Simulation summary

According to PBE, ZrSi2CGe2 (P3m1) has a formation energy of 0.15 eV per atom.
At the PET-OMat-S (machine-learned potential) level, Fe2LaCeGe2 (P4mm) shows a formation energy of -0.50 eV per atom.
At the r2SCAN level, RuHfSr2O6 (I4/m) shows a formation energy of -2.91 eV per atom.
According to LDA, AlTiO3 (R3c) has a formation energy of -3.20 eV per atom.
According to PET-MAD-S 1.6 (machine-learned potential), Sc2SnSe4 (I-4m2) has a formation energy of -1.40 eV per atom.
At the PBE level, AlGaInN3 (P3m1) shows a formation energy of -0.50 eV per atom.
At the PBE level, TaNb3Sb4 (Pmm2) shows a formation energy of -0.11 eV per atom.
At the PBE level, TaSi5C6 (P31m) shows a formation energy of -0.05 eV per atom.
According to r2SCAN+rVV10, WSeTe (Pnma) (remark: doubtful: it includes the strain energy of another functional's geometry) has a formation energy of -0.32 eV per atom.
According to SevenNet-l3i5 (machine-learned potential), MnSi2 (I4/mcm) has a formation energy of -0.35 eV per atom.
At the LDA level, a sheet of Sn2S2SeTe (remark: doubtful: the cells may differ in a second way, such as a distortion that only some of them made, so their differences needn't come from the stated change) shows a formation energy of -0.27 eV per atom.
Experiment gives SiC (cubic, beta, F-43m) a formation enthalpy of -65.3 kJ/mol (298.15 K). According to LAK, 51R-SiC (R3m) (remark: doubtful: it includes the strain energy of another functional's geometry) has a formation energy of -0.30 eV per atom.